compound & space group & system & functional & remark & result \\
\hline
Zr₈N₅ (100) & P-4m2 & - & BEEF-vdW, on RPBE's structures & - & BEEF-vdW oxygen adsorption energy E_ads -3.24 eV \\
BaCrN₂ (001) & P4/nmm & slab: large & BEEF-vdW, on RPBE's structures & - & BEEF-vdW oxygen adsorption energy E_ads -0.44 eV \\
Ba₂Zn₆Ge₃ (10-10) & P-62m & - & BEEF-vdW, on RPBE's structures & - & BEEF-vdW oxygen adsorption energy E_ads -1.16 eV \\
Ti5Si4 & P41212 & (110) surface & BEEF-vdW, on RPBE's structures & - & BEEF-vdW oxygen adsorption energy E_ads -2.83 eV \\
Co21Al2B6 & Fm-3m & (111) surface & BEEF-vdW, on RPBE's structures & - & BEEF-vdW oxygen adsorption energy E_ads -0.55 eV \\
VMo (010) & Cmmm & - & BEEF-vdW, on RPBE's structures & - & BEEF-vdW oxygen adsorption energy E_ads -2.36 eV; BEEF-vdW nitrogen adsorption energy E_ads -2.09 eV; nitrogen adsorption energy minus oxygen adsorption energy with the BEEF-vdW functional 0.26 eV \\
YThN2 & P4/mmm & (110) surface & BEEF-vdW, on RPBE's structures & - & BEEF-vdW oxygen adsorption energy E_ads -1.55 eV \\
TiTa₃B₄ (111) & Pmm2 & slab: large & BEEF-vdW, on RPBE's structures & - & BEEF-vdW oxygen adsorption energy E_ads -2.23 eV \\
WMo & Cmmm & (001) surface & BEEF-vdW, on RPBE's structures & - & BEEF-vdW oxygen adsorption energy E_ads -1.75 eV; BEEF-vdW nitrogen adsorption energy E_ads -1.73 eV; nitrogen adsorption energy minus oxygen adsorption energy with the BEEF-vdW functional 0.02 eV \\
Hf₃PbN (010) & Cmcm & - & BEEF-vdW, on RPBE's structures & - & BEEF-vdW oxygen adsorption energy E_ads -3.37 eV \\
FeAl & P4/mmm & (110) surface & BEEF-vdW, on RPBE's structures & - & BEEF-vdW oxygen adsorption energy E_ads -1.02 eV; BEEF-vdW nitrogen adsorption energy E_ads -0.02 eV; nitrogen adsorption energy minus oxygen adsorption energy with the BEEF-vdW functional 0.99 eV \\
TaPd12In3 & Cmmm & (010) surface, slab: large & BEEF-vdW, on RPBE's structures & - & BEEF-vdW oxygen adsorption energy E_ads 0.93 eV \\
TcCo5Al4 & P4/mmm & (105) surface & BEEF-vdW, on RPBE's structures & - & BEEF-vdW oxygen adsorption energy E_ads -1.15 eV \\
Sm₃Pt₈Ge₃ (20-1) & C2/m & - & BEEF-vdW, on RPBE's structures & - & BEEF-vdW oxygen adsorption energy E_ads -0.68 eV; E_ads of CO (BEEF-vdW) -0.64 eV; BEEF-vdW adsorption energy difference E_ads(O) − E_ads(CO) -0.04 eV \\
LaNi (010) & Cmcm & - & BEEF-vdW, on RPBE's structures & - & BEEF-vdW oxygen adsorption energy E_ads -2.13 eV \\
TaPd₂ (001) & Immm & - & BEEF-vdW, on RPBE's structures & - & BEEF-vdW oxygen adsorption energy E_ads -1.10 eV \\
PrOs₂ (0001) & P6₃/mmc & - & BEEF-vdW, on RPBE's structures & - & BEEF-vdW oxygen adsorption energy E_ads -1.60 eV; BEEF-vdW nitrogen adsorption energy E_ads -1.14 eV; nitrogen adsorption energy minus oxygen adsorption energy with the BEEF-vdW functional 0.46 eV \\
NiIr₂ (110) & Immm & - & BEEF-vdW, on RPBE's structures & - & BEEF-vdW oxygen adsorption energy E_ads 0.57 eV; E_ads of CO (BEEF-vdW) -1.91 eV; BEEF-vdW adsorption energy difference E_ads(O) − E_ads(CO) 2.47 eV \\
Sc₆Sb₅Se (10-1) & C2/m & - & BEEF-vdW, on RPBE's structures & - & BEEF-vdW oxygen adsorption energy E_ads -0.45 eV \\
SrPd₂In (11-20) & P6₃/mmc & slab: large & BEEF-vdW, on RPBE's structures & - & BEEF-vdW oxygen adsorption energy E_ads -0.56 eV \\
MnPtZn₂ (110) & Fm-3m & slab: large & BEEF-vdW, on RPBE's structures & - & BEEF-vdW oxygen adsorption energy E_ads -0.45 eV \\
Ti₄CN₃ (01-18) & R-3m & - & BEEF-vdW, on RPBE's structures & - & BEEF-vdW oxygen adsorption energy E_ads -0.60 eV \\
Fe₂Co₅ (20-3) & C2/m & - & BEEF-vdW, on RPBE's structures & - & BEEF-vdW oxygen adsorption energy E_ads -0.57 eV \\
Ag₅Cd₈ (110) & I-43m & - & BEEF-vdW, on RPBE's structures & relaxed again to a volume 9% larger than its try's & BEEF-vdW oxygen adsorption energy E_ads 0.77 eV; E_ads of OOH (BEEF-vdW) 3.21 eV; BEEF-vdW adsorption energy difference E_ads(O) − E_ads(OOH) -2.43 eV \\